At the HSE06 on r2SCAN geometries level, a Zn atom (bonded to 4 O; to 5 O without the defect; 2.53 Å from the defect) at an O vacancy (charge 0; the missing O was bonded to 1 In, 1 Ga and 1 Zn; nearest metals Ga at 1.6 Å, In at 2.4 Å, Zn at 2.5 Å, Zn at 2.8 Å and In at 3.0 Å) in amorphous InGaZnO4 (cooled at 270 K/ps) (remark: such values missed their lab check; a learned potential made the glass; it may ionize in a larger cell) shows a ⁶⁷Zn quadrupole coupling constant (C_Q) of 41.6 MHz.